AgThNSe in P4/nmm was studied in HSE06, where its low-frequency dielectric constant equals 29.0.